{"compound": "Ga5SbAs4", "space_group": "I-4", "method": "r2SCAN", "calculated min. direct gap [eV]": 0.79}
{"compound": "cubic Cu3Ga5As2S6", "space_group": "I-43m", "system": "NSP calculation", "method": "r2SCAN", "calculated min. direct gap [eV]": 1.11}
{"compound": "orthorhombic Nd2SeS2", "space_group": "Pnma", "method": "HSE06+D3", "remark": "4f levels left out", "calculated min. direct gap [eV]": 1.08, "calculated band-gap energy (incl. SOC) [eV]": 1.01}
{"compound": "tetragonal RbIn9As8Te2", "space_group": "P-4m2", "method": "HSE06", "calculated min. direct gap [eV]": 0.50}
{"compound": "triclinic La7BiAuTa7O32", "space_group": "P1", "method": "r2SCANh", "calculated min. direct gap [eV]": 2.04, "calculated band-gap energy (incl. SOC) [eV]": 2.07, "ρ [g/cm3]": 8.03, "E_hull (compound itself excluded from the hull) [meV/atom]": 50}
{"compound": "half-Heusler ScNiSb", "space_group": "F-43m", "method": "HSE06", "calculated min. direct gap [eV]": 1.57}
{"compound": "rhombohedral Ac6WO12", "space_group": "R-3", "method": "r2SCAN", "calculated min. direct gap [eV]": 3.49}
{"compound": "orthorhombic ordered GaTe0.5S0.5", "space_group": "Pmma", "method": "HSE06+D3", "calculated min. direct gap [eV]": 1.42, "calculated band-gap energy (incl. SOC) [eV]": 1.23, "ρ [g/cm3]": 4.99, "E_hull (compound itself excluded from the hull) [meV/atom]": 37}